crystal & space group & method & shear elastic modulus [GPa] & modulus of elasticity [GPa] & Poisson ratio (ν) & density [g/cm^3] & bulk modulus under hydrostatic loading [GPa] & A_U \\
\hline
orthorhombic ScNiRuAl & Pmmm & DFT (r2SCAN) & 86.0 & 220 & 0.28 & 6.80 & 164 & 0.12 \\
monoclinic SrMg3Ga2 & C2/m & DFT (r2SCAN) & 27.1 & 66.9 & 0.23 & 3.44 & 41.6 & 0.45 \\
orthorhombic Sc5TiIn6 & Immm & DFT (r2SCAN) & 46.2 & 115 & 0.24 & 6.11 & 74.6 & 0.44 \\
Eu2Hf2O7 pyrochlore & - & DFT (r2SCAN) & 96.7 & 244 & 0.26 & 8.70 & 170 & 0.00 \\
monoclinic BaAgZnF6 & C2 & DFT (r2SCAN) & 11.4 & 32.0 & 0.40 & 4.66 & 54.8 & 11 \\
hexagonal Sc8FeGa3 & P6_3mc & DFT (r2SCAN) & 40.7 & 102 & 0.26 & 4.28 & 69.2 & 0.22 \\
Cu2CdSnSe2S2 & Fmm2 & DFT (r2SCAN) & 23.5 & 63.1 & 0.34 & 5.28 & 65.6 & 0.96 \\
tetragonal V2CrIr2CuAl2 & P-4m2 & DFT (r2SCAN) & 102 & 261 & 0.28 & 10.3 & 198 & 0.82 \\
triclinic C12H11IO4 & P-1 & r2SCAN+rVV10 & 5.7 & 14.7 & 0.29 & 2.02 & 10.8 & 7.3 \\
orthorhombic NiCoGeO4 & Imma & r2SCAN+U & 84.4 & 222 & 0.32 & 5.93 & 202 & 0.05 \\
Li2ZnCl4 & Fd-3m & DFT (r2SCAN) & 17.6 & 45.3 & 0.29 & 2.67 & 36.1 & 0.67 \\
W3Ni2Ir2 & Cmmm & DFT (r2SCAN) & 155 & 401 & 0.29 & 18.2 & 325 & 0.67 \\